DFT-LDA run on Hg4TeSe3 (P-43m) finished: heat of formation = -0.19 eV/atom
GGA-PBEsol run on tetragonal IrRu (P4/mmm, No. 123), (110)-oriented surface, 9.6 Å thin film finished: work function φ = 5.32 eV
GGA-PBEsol run on tetragonal Al₃CuLa (I4mm, No. 107), (100)-oriented surface, 6.4 Å thin film finished: surface energy σ = 1.45 J/m²
DFT-LDA run on rhombohedral Al₃AsIn₂P₄ (R3m, No. 160), (112̄0)-oriented surface, 4.0 Å thin film finished: ionization potential = 5.73 eV
SCAN run on MgCuO3 (R-3) finished: maximum local spin moment = 0.550 μB
HSE06@PBE run on BaCdSbF (P4/nmm), (100) surface, 9.1 Å film finished: EA = 2.12 eV
GGA-PBEsol run on SnGeN2 (Ima2), (010) surface, 3.8 Å film finished: average distance from each atom to its closest neighbor = 1.881 angstrom, height difference between the highest and lowest nuclei in the film = 2.221 angstrom, shortest interatomic distance = 1.750 angstrom
GGA-PBEsol run on orthorhombic ordered Ga₀.₅Al₀.₅N (Pmn2₁, No. 31) finished: volume per atom = 10.9 Å^3/atom